Simulation summary

According to r2SCAN on r2SCAN+rVV10 geometries, an N atom (bonded to 2 C, and to Si of the surface) of intact adsorbed pyridine on Si(100)-p(2×2) (clean, buckled dimers) (adsorbate coverage of 0.85 per nm²) (remark: less sure, as electrons probably drifted into a level that the hole pulls down) has a Bader charge of N (with the core hole, counting its charge) of -1.35 e and an adsorbate's gain of Bader electrons with the core hole (which overstates the charge transfer) of 0.52.
According to r2SCAN, an O atom (bonded to 1 In, 1 Ga and 1 Zn; 3.38 Å from the defect) at an O vacancy (charge 0; the missing O was bonded to 2 In and 2 Zn; nearest metals In at 1.5 Å, Zn at 2.3 Å, In at 2.3 Å, Zn at 3.3 Å and Ga at 3.4 Å) in InGaZnO4 (amorphous, low density, 5.24 g/cm³) (remark: not checked against measurements; a learned potential made the glass; with the core hole its sign may differ) has an initial-state O 1s binding-energy shift (relative to its element's mean in the defect-free film) of 0.29 eV and an initial-state O 1s binding-energy shift (relative to the same atom without the defect) of 0.20 eV.
According to r2SCAN+rVV10, benzaldehyde adsorbed on bare Mo(110) (intact molecule, surface coverage 0.89 nm^-2) (remark: this method missed its lab check) has an adsorption energy (negative if bound) of -4.69 eV.
According to LC-ωPBE-D3(BJ)/SMD//B3LYP-D4 with no outer waters, the aqueous conversion of [Zr(C5H7O2)(OH)3(H2O)] (distorted octahedral, singlet, ligand bound by 2 carbonyl O) to [Zr(C5H7O2)(OH)3] (trigonal bipyramidal, singlet, ligand bound by 2 carbonyl O) (balanced by liquid water; ligand, in any protonation state: acetylacetonate) (remark: not checked against measurements) has a standard Gibbs energy change at 25 °C of 16.3 kJ/mol.
At the PBEsol on r2SCAN geometries level, an additional Co atom in porous low-k organosilicate (SiCOH) containing two CH3 groups for every three Si (EF = Eg/2 above the VBM) (remark: not checked against measurements; the glass is a bond-switching model; a higher charge may be more stable) shows a most stable charge state of 1 e.
At the r2SCAN on HSE06 geometries level, an arsenic interstitial in ZB GaAs (charge 0, spin 1/2, about Cs symmetry, nucleus: Ga with 4 As at 2.35 to 2.50 Å, 2.35 Å from the atom with the most spin) (remark: the isotropic part lacks core polarization; in a test radical the isotropic part was over 25% off the all-electron value) shows an isotropic ⁶⁹Ga hyperfine coupling a of -38.5 MHz and an axial ⁶⁹Ga hyperfine coupling b (A∥ = a + 2b) of -1.97 MHz.
According to HSE06 on r2SCAN geometries, an In atom (neighbours O at 2.07, 2.10, 2.12, 2.22, 2.33 and 2.40 Å; nearest metal Ga at 2.98 Å; 5.49 Å from the defect) at an O vacancy (charge +1; the missing O was bonded to 2 In and 1 Ga; nearest metals In at 2.0 Å, In at 3.0 Å, Ga at 3.1 Å, Ga at 3.2 Å and Ga at 3.3 Å) in indium gallium oxide (amorphous, 1 In per 1 Ga) (remark: a learned potential made the glass; this form is never the stable one in HSE06) has a net s spin on the atom (in its PAW sphere) of 0.002 electrons, a net p spin on the atom (in its PAW sphere) of 0.001 electrons and a net d spin on the atom (in its PAW sphere) of 0.001 electrons.
At the PBEsol ΔSCF on r2SCAN+rVV10 geometries level, a surface Rh atom (bonded to 9 Rh, and to C of the adsorbate; 0.2 Å above the adsorbate-free surface's top heavy atom; one of 2 alike) beside intact adsorbed CoCp(CO)2 on adsorbate-free Rh(111) (adsorbate coverage of 1.01 per nm²) (remark: its lab check passed, but had no case like this; at best metastable, as a reacted form is lower) shows a core-level Rh 3d5/2 binding energy (from the Fermi level, calibrated to one measured line) of 307.28 eV and a core-level Rh 3d5/2 binding-energy shift (relative to the substrate's own line) of 0.06 eV.
At the HSE06 (relaxed in HSE06) level, N on O's site in amorphous Ga-Zn oxide (Ga:Zn = 1:2) (at an O site originally bonded to Ga at 1.86 Å, Ga at 1.87 Å, Zn at 2.00 Å) (remark: a learned potential made the glass; not checked against measurements, and a related check on crystals missed; one site in one model) shows a transition level below conduction band (+1/0) of 1.15 eV, a transition level below conduction band (0/-1) of 1.28 eV, a transition level above valence band (+1/-1) of 1.62 eV, a transition level above valence band (+1/0) of 1.68 eV and a transition level above valence band (0/-1) of 1.55 eV.
At the transition-state theory on r2SCAN+rVV10 level, octylphosphonic acid adsorbed on bare Cu(111) (1.48 nm² cell, gas at 10 Pa) (remark: crowded by its periodic images) shows a log10 of the equilibrium fractional coverage by the intact molecule, ignoring reactions (250 °C) of 0.0.
At the ωB97M-V//ωB97X-D3(BJ) level, the gas-phase dissociation RhMe(CO)2⁺ → RhMe(CO)⁺ + CO (remark: not checked against measurements) shows a dissociation energy at 0 K of 1.36 eV.
According to B2GP-PLYP-D3(BJ)//ωB97X-D3(BJ), the gas-phase bond fission of IrH(PF3) yielding Ir(PF3) + H (remark: not checked against measurements; includes a large, rough spin-orbit shift) has a bond dissociation energy at 0 K of 2.71 eV.
At the RPBE level, interstitial carbon in cubic RhAl in No. 221 (remark: not checked against measurements) shows a formation energy relative to that of C's most stable site (extreme Rh-rich limit, where a native defect costs no energy) of 0.40 eV, a formation energy relative to that of C's most stable site (extreme Al-rich limit, where a native defect costs no energy) of 0.99 eV and a formation energy relative to that of C's most stable site (chemical potentials midway between their two extremes) of 0.24 eV.
According to PBEsol, polar orthorhombic (Pca21) Hf0.5Zr0.5O2 with Ce on 6.25% of the cation sites ((001) film at +1% biaxial strain, one quasi-random Hf15Zr15Ce2O64 cell, single domain, axis 1 the long one and 3 along the polarization as counted from fluorite) (remark: not checked against measurements) has an elastic constant C44 of 81 GPa, an elastic constant C55 of 75 GPa and an elastic constant C66 of 109 GPa.
According to PBE0-D3(BJ)//ωB97X-D3(BJ), the gas-phase oxidative addition of Si2H6 to [Ir(acac)(cod)] to give [Ir(SiH3)2(acac)(cod)] (acac: acetylacetonate, cod: 1,5-cyclooctadiene) (remark: the same calculation in ωB97M-V missed its lab check on activation energies) has an activation enthalpy at 298 K (from separated reactants, singlet path) of 35.5 kJ/mol.
According to rev-vdW-DF2, EtOH adsorbed on bare TiN(100) (coverage 0.86 per nm², intact) (remark: the same calculation in r2SCAN+rVV10 missed its lab check) has an adsorption energy (negative if bound) of -0.78 eV.